Calculated properties

Within DFT (PBE), La2Fe in P42/mnm is found to have a D_calc of 6.26 g/cm3, an E_compound − E_competing phases of 142 meV/atom, an E_coh of 4.32 eV atom⁻¹ and a D(EF) of 0.63 per eV per atom. MgAl2Se4 (magnesium aluminum selenide) in I-4 was studied in r2SCAN+rVV10, where its D_calc equals 3.72 g/cm3, its E_compound − E_competing phases equals -20 meV/atom and its E_coh equals 4.02 eV atom⁻¹. Within DFT (r2SCAN), HgZr2TiS6 (mercury zirconium titanium sulfide) in R-3m is found to have a D_calc of 4.25 g/cm3, an E_compound − E_competing phases of 40 meV/atom, an E_coh of 4.91 eV atom⁻¹ and a D(EF) of 0.10 per eV per atom. intermetallic LiSrPd4 in Cmmm was studied in DFT (LDA), where its D_calc equals 8.41 g/cm3 and its D(EF) equals 0.48 per eV per atom. Th2PtSn2Ge (thorium platinum tin germanide) in Imm2 (spin polarisation off) was studied in r2SCAN+rVV10, where its D_calc equals 10.72 g/cm3, its E_coh equals 5.73 eV atom⁻¹ and its D(EF) equals 0.194 per eV per atom. CsRuCuAs2 (cesium ruthenium copper arsenide) in I-4m2 was studied in r2SCAN+rVV10, where its D_calc equals 6.32 g/cm3, its E_coh equals 3.90 eV atom⁻¹ and its D(EF) equals 0.479 per eV per atom. Zn2GaSe3Br in P1 was studied in r2SCAN+rVV10, where its D_calc equals 5.03 g/cm3 and its E_coh equals 3.10 eV atom⁻¹. intermetallic ThNbRh in P4/nmm was studied in r2SCAN+rVV10, where its D_calc equals 11.07 g/cm3, its E_compound − E_competing phases equals 185 meV/atom, its E_coh equals 6.78 eV atom⁻¹ and its D(EF) equals 0.89 per eV per atom.